Computed values

| Crystal | Symmetry | Theory | Theoretical smallest valence-to-conduction band gap at the same k-point [eV] |
|---|---|---|---|
| potassium hydride (KH) | Fm-3m | hybrid DFT (HSE06) | 4.253 |